* Ga2ZnGeO6 in R3, no. 146: DFT (PBEsol) computed Eg 2.27 eV
* Nb6VAl in Pm-3, no. 200: r2SCAN meta-GGA ΔHf -0.12 eV/atom
* TaV3P2 in I4mm, no. 107: HSE06 hybrid DFT ΔHf -0.91 eV/atom
* PtAg3 in Pm-3m, +1% uniaxial strain along [001]: r2SCAN meta-GGA near-Fermi-level density of states (DOS, window half-width ≈ 0.2 eV) 0.289 states/eV per atom, mean Fermi velocity ⟨vF⟩ 9.859 10⁵ m/s, E_strain 0.409 meV atom⁻¹, longitudinal stress in uniaxial tension (+) or compression (−) 0.759 GPa
* Ag2AuIn in P4/mmm, no. 123: optPBE-vdW C13 69.95 GPa, C33 97.26 GPa, C44 22.48 GPa, Poisson's ratio (Voigt–Reuss–Hill average) 0.401
* ScAgSe2 in R3m, no. 160, +3% [0001] uniaxial strain: N12-SX computed minimum vertical band gap 2.059 eV
* MnSb2 in I4/mcm, no. 140: HSE06 hybrid DFT wavenumber of the lowest-lying optical phonon at the Brillouin zone centre (negative if imaginary) 38.76 1/cm
* Sr2Rh in Fm-3m, no. 225: TM computed Eg 0.00 eV
* BaZrP2 in R-3m: PET-OMAD-S (machine-learned potential) arithmetic mean of the Voigt and Reuss shear moduli 42.17 GPa, VRH-averaged elastic modulus E 106.5 GPa, C11 121.0 GPa, C12 38.49 GPa, C13 54.86 GPa, C33 138.2 GPa
* CdAgPt2In2 in P-4m2: BEEF-vdW near-Fermi-level density of states (DOS, window half-width ≈ 0.2 eV) 0.456 states/eV per atom
* Mg4YSc3Ir2 in Amm2, no. 38, under biaxial strain of -2.25% in the (010) plane, other dimensions fixed: r2SCAN meta-GGA wavenumber of the lowest-lying optical phonon at the Brillouin zone centre (negative if imaginary) 96.89 1/cm
* YWN3 in Ama2: PET-OMAD-S (machine-learned potential) volume 14.6 Å^3/atom
* Al6Si5 in R-3c, -0.8% biaxial strain in the (0001) plane: MS-B86bl computed Eg 0.73 eV
* CuAuIn2Te4 in I-4, no. 82: r2SCAN meta-GGA (remark: doubtful: the gap is so narrow that the bands may be crossed or inverted) computed Eg 0.06 eV
* CsHgInF6 in P312, no. 149: DFT (PBEsol) (remark: doubtful) directional harmonic mean hole mass ⟨1/mh*⟩⁻¹ 7.646 m_e
* SnCd4Se2Te3 in R3m, no. 160: DFT (PBEsol) mass density 7.171 g/cc, average nearest-neighbour interatomic distance 2.915 angstrom, cell parameter a 4.169 angstrom, unit-cell edge length c 51.18 angstrom, mean Cd-site bond distance (CN = 6) 2.926 angstrom